{"compound": "ZnInGaTe2S2", "space_group": "P1", "method": "r2SCAN+rVV10", "electrons per atom (filled shells, Zn 3d)": 10, "band centre from the valence band top (filled shells, Zn 3d) [eV]": -6.65, "electrons per atom (filled shells, In 5s)": 1.0, "band centre from the valence band top (filled shells, In 5s) [eV]": -6.10, "electrons per atom (filled shells, In 5p)": 1.6, "electrons per atom (filled shells, Ga 4s)": 1.0}
{"compound": "K8In11", "space_group": "R-3c", "method": "r²SCAN", "electrons per atom (filled shells, K 3p)": 6.0, "band centre from the Fermi level (filled shells, K 3p) [eV]": -15.90, "electrons per atom (filled shells, In 5s)": 1.3, "band centre from the Fermi level (filled shells, In 5s) [eV]": -5.09, "electrons per atom (filled shells, In 5p)": 2.1, "band centre from the Fermi level (filled shells, In 5p) [eV]": -2.43}
{"compound": "C11H7NO6", "space_group": "#2", "method": "r2SCAN+rVV10", "electrons per atom (filled shells, C 2p)": 2.6, "band centre from the valence band top (filled shells, C 2p) [eV]": -5.19, "electrons per atom (filled shells, H 1s)": 0.7, "band centre from the valence band top (filled shells, H 1s) [eV]": -5.40, "electrons per atom (filled shells, O 2p)": 4.4, "band centre from the valence band top (filled shells, O 2p) [eV]": -3.78}
{"compound": "Ca2AlTiSi2O9F", "space_group": "P-1", "method": "r²SCAN", "electrons per atom (filled shells, Al 3p)": 0.6, "band centre from the valence band top (filled shells, Al 3p) [eV]": -4.77, "electrons per atom (filled shells, Ti 3d)": 1.9, "band centre from the valence band top (filled shells, Ti 3d) [eV]": -2.99, "electrons per atom (filled shells, Si 3p)": 0.9, "band centre from the valence band top (filled shells, Si 3p) [eV]": -3.91}
{"compound": "Ca3GaAl", "space_group": "#63", "method": "r²SCAN", "electrons per atom (filled shells, Ga 4s)": 1.6, "band centre from the Fermi level (filled shells, Ga 4s) [eV]": -5.85, "electrons per atom (filled shells, Ga 4p)": 2.9, "band centre from the Fermi level (filled shells, Ga 4p) [eV]": -1.49, "electrons per atom (filled shells, Al 3p)": 2.9, "band centre from the Fermi level (filled shells, Al 3p) [eV]": -1.43}
{"compound": "2H-PbI2", "method": "r2SCAN+rVV10", "electrons per atom (filled shells, Pb 6s)": 2.0, "band centre from the valence band top (filled shells, Pb 6s) [eV]": -6.91, "electrons per atom (filled shells, Pb 6p)": 1.6, "electrons per atom (filled shells, I 5p)": 5.3, "band centre from the valence band top (filled shells, I 5p) [eV]": -1.55}
{"compound": "C6H8BrN3O2", "space_group": "#14", "method": "r2SCAN+rVV10", "electrons per atom (filled shells, N 2p)": 2.9, "band centre from the valence band top (filled shells, N 2p) [eV]": -5.24, "electrons per atom (filled shells, Br 4p)": 5.1, "band centre from the valence band top (filled shells, Br 4p) [eV]": -1.65}
{"compound": "Ba2LaPaO6", "space_group": "#14", "method": "r²SCAN", "electrons per atom (filled shells, Pa 6d)": 1.7, "band centre from the valence band top (filled shells, Pa 6d) [eV]": -2.49, "electrons per atom (filled shells, Pa 5f)": 1.5, "band centre from the valence band top (filled shells, Pa 5f) [eV]": -1.33, "electrons per atom (filled shells, O 2p)": 4.9, "band centre from the valence band top (filled shells, O 2p) [eV]": -1.50}
{"compound": "Sc3Rh4Ga8", "space_group": "#225", "method": "r²SCAN", "electrons per atom (filled shells, Ga 4p)": 2.1, "band centre from the Fermi level (filled shells, Ga 4p) [eV]": -3.59}
{"compound": "CuGeTe4", "space_group": "#12", "method": "r2SCAN+rVV10", "electrons per atom (filled shells, Cu 3d)": 9.7, "band centre from the Fermi level (filled shells, Cu 3d) [eV]": -3.23, "electrons per atom (filled shells, Ge 4s)": 1.6, "band centre from the Fermi level (filled shells, Ge 4s) [eV]": -8.30, "electrons per atom (filled shells, Ge 4p)": 2.5, "electrons per atom (filled shells, Te 5s)": 1.9}
{"compound": "BaAg2SiF8", "space_group": "#10", "method": "r²SCAN", "electrons per atom (filled shells, Ag 4d)": 9.9, "band centre from the valence band top (filled shells, Ag 4d) [eV]": -1.11, "electrons per atom (filled shells, Ba 5p)": 5.9, "band centre from the valence band top (filled shells, Ba 5p) [eV]": -10.93, "electrons per atom (filled shells, Si 3p)": 0.6, "band centre from the valence band top (filled shells, Si 3p) [eV]": -6.78}
{"compound": "K2Ge3Te5", "space_group": "#12", "method": "r2SCAN+rVV10", "electrons per atom (filled shells, K 3p)": 6.0, "band centre from the valence band top (filled shells, K 3p) [eV]": -14.33, "electrons per atom (filled shells, Ge 4s)": 1.7, "band centre from the valence band top (filled shells, Ge 4s) [eV]": -7.71, "electrons per atom (filled shells, Ge 4p)": 2.2, "electrons per atom (filled shells, Te 5s)": 1.8}
{"compound": "Y5Pt2Ge5", "space_group": "C2/m", "method": "r²SCAN", "electrons per atom (filled shells, Ge 4p)": 3.0, "band centre from the Fermi level (filled shells, Ge 4p) [eV]": -2.54}
{"compound": "Hf4GaGe7", "space_group": "#119", "method": "r²SCAN", "electrons per atom (filled shells, Ge 4s)": 1.3, "band centre from the Fermi level (filled shells, Ge 4s) [eV]": -9.10, "electrons per atom (filled shells, Ge 4p)": 2.7, "band centre from the Fermi level (filled shells, Ge 4p) [eV]": -3.86}
{"compound": "Sc9HfIn2", "space_group": "#123", "method": "r²SCAN", "electrons per atom (filled shells, In 5p)": 2.9, "band centre from the Fermi level (filled shells, In 5p) [eV]": -1.89}
{"compound": "Mg2Al3Si2", "space_group": "C2/m", "method": "r²SCAN", "electrons per atom (filled shells, Al 3p)": 2.3, "band centre from the Fermi level (filled shells, Al 3p) [eV]": -4.41, "electrons per atom (filled shells, Si 3p)": 3.4, "band centre from the Fermi level (filled shells, Si 3p) [eV]": -4.13}
{"compound": "Hf2BBi", "space_group": "#194", "method": "r²SCAN", "electrons per atom (filled shells, Hf 5d)": 3.0, "band centre from the Fermi level (filled shells, Hf 5d) [eV]": -2.54, "electrons per atom (filled shells, B 2p)": 2.7, "band centre from the Fermi level (filled shells, B 2p) [eV]": -2.31, "electrons per atom (filled shells, Bi 6s)": 1.7, "band centre from the Fermi level (filled shells, Bi 6s) [eV]": -11.61}
{"compound": "CoPd6Zn", "space_group": "#123", "method": "r²SCAN", "electrons per atom (filled shells, Co 3d)": 7.5, "band centre from the Fermi level (filled shells, Co 3d) [eV]": -2.76, "electrons per atom (filled shells, Pd 4d)": 9.4, "band centre from the Fermi level (filled shells, Pd 4d) [eV]": -2.74, "electrons per atom (filled shells, Zn 3d)": 10, "band centre from the Fermi level (filled shells, Zn 3d) [eV]": -6.99}
{"compound": "Sc3NiGe2", "space_group": "Pnma", "method": "r²SCAN", "electrons per atom (filled shells, Sc 3d)": 1.8, "band centre from the Fermi level (filled shells, Sc 3d) [eV]": -1.80, "electrons per atom (filled shells, Ni 3d)": 8.9, "band centre from the Fermi level (filled shells, Ni 3d) [eV]": -2.20, "electrons per atom (filled shells, Ge 4s)": 1.4, "band centre from the Fermi level (filled shells, Ge 4s) [eV]": -8.80}
{"compound": "KHgRhF6", "space_group": "Imma", "method": "r²SCAN", "electrons per atom (filled shells, F 2p)": 5.6, "band centre from the valence band top (filled shells, F 2p) [eV]": -4.27}
{"compound": "SrPd3B", "space_group": "#107", "method": "r²SCAN", "electrons per atom (filled shells, Pd 4d)": 9.3, "band centre from the Fermi level (filled shells, Pd 4d) [eV]": -3.16, "electrons per atom (filled shells, B 2p)": 2.4, "band centre from the Fermi level (filled shells, B 2p) [eV]": -3.85}
{"compound": "Sc5Ga2As", "space_group": "#38", "method": "r²SCAN", "electrons per atom (filled shells, As 4s)": 1.6, "band centre from the Fermi level (filled shells, As 4s) [eV]": -11.54, "electrons per atom (filled shells, As 4p)": 4.0, "band centre from the Fermi level (filled shells, As 4p) [eV]": -3.51}
{"compound": "ScRhZn", "space_group": "#63", "method": "r²SCAN", "electrons per atom (filled shells, Sc 3d)": 1.8, "band centre from the Fermi level (filled shells, Sc 3d) [eV]": -2.05, "electrons per atom (filled shells, Rh 4d)": 8.6, "band centre from the Fermi level (filled shells, Rh 4d) [eV]": -2.51, "electrons per atom (filled shells, Zn 3d)": 10, "band centre from the Fermi level (filled shells, Zn 3d) [eV]": -7.37}
{"compound": "YCuTe2", "space_group": "P2/m", "method": "r2SCAN+rVV10", "electrons per atom (filled shells, Y 4d)": 2.0, "electrons per atom (filled shells, Cu 3d)": 9.8, "band centre from the valence band top (filled shells, Cu 3d) [eV]": -2.68, "electrons per atom (filled shells, Te 5s)": 1.7, "band centre from the valence band top (filled shells, Te 5s) [eV]": -11.51, "electrons per atom (filled shells, Te 5p)": 4.6}
{"compound": "Li2Ta4O11", "space_group": "#167", "method": "r²SCAN", "electrons per atom (filled shells, Ta 5d)": 2.3, "band centre from the valence band top (filled shells, Ta 5d) [eV]": -3.68, "electrons per atom (filled shells, O 2p)": 4.9, "band centre from the valence band top (filled shells, O 2p) [eV]": -2.27}
{"compound": "Zr2NiGa2", "space_group": "#12", "method": "r²SCAN", "electrons per atom (filled shells, Zr 4d)": 3.0, "band centre from the Fermi level (filled shells, Zr 4d) [eV]": -1.79, "electrons per atom (filled shells, Ni 3d)": 8.8, "band centre from the Fermi level (filled shells, Ni 3d) [eV]": -2.07, "electrons per atom (filled shells, Ga 4s)": 1.1, "band centre from the Fermi level (filled shells, Ga 4s) [eV]": -6.74}
{"compound": "Ta3Si", "space_group": "Pnma", "method": "r²SCAN", "electrons per atom (filled shells, Ta 5d)": 4.1, "band centre from the Fermi level (filled shells, Ta 5d) [eV]": -2.46, "electrons per atom (filled shells, Si 3p)": 3.0, "band centre from the Fermi level (filled shells, Si 3p) [eV]": -3.98}
{"compound": "Mg6HfS8", "space_group": "#225", "method": "r²SCAN", "electrons per atom (filled shells, Hf 5d)": 2.6, "electrons per atom (filled shells, S 3p)": 5.3, "band centre from the valence band top (filled shells, S 3p) [eV]": -2.15}
{"compound": "LiAc3B2O8", "space_group": "#164", "method": "r²SCAN", "electrons per atom (filled shells, O 2p)": 4.8, "band centre from the valence band top (filled shells, O 2p) [eV]": -2.11}
{"compound": "Heusler LiPd2Ge", "space_group": "Fm-3m", "method": "r²SCAN", "electrons per atom (filled shells, Pd 4d)": 9.4, "band centre from the Fermi level (filled shells, Pd 4d) [eV]": -3.49, "electrons per atom (filled shells, Ge 4s)": 1.4, "band centre from the Fermi level (filled shells, Ge 4s) [eV]": -9.54, "electrons per atom (filled shells, Ge 4p)": 3.0, "band centre from the Fermi level (filled shells, Ge 4p) [eV]": -4.01}
{"compound": "CuNi2Fe3(PO4)6", "space_group": "#146", "method": "r2SCAN+U", "electrons per atom (filled shells, Cu 3d)": 8.9, "band centre from the Fermi level (filled shells, Cu 3d) [eV]": -4.92, "electrons per atom (filled shells, Ni 3d)": 8.1, "band centre from the Fermi level (filled shells, Ni 3d) [eV]": -2.82, "electrons per atom (filled shells, Fe 3d)": 5.6, "band centre from the Fermi level (filled shells, Fe 3d) [eV]": -5.78}
{"compound": "Sr2Pd6BiSb", "space_group": "C2/m", "method": "r²SCAN", "electrons per atom (filled shells, Sb 5s)": 1.5, "band centre from the Fermi level (filled shells, Sb 5s) [eV]": -10.32, "electrons per atom (filled shells, Sb 5p)": 3.7, "band centre from the Fermi level (filled shells, Sb 5p) [eV]": -3.57}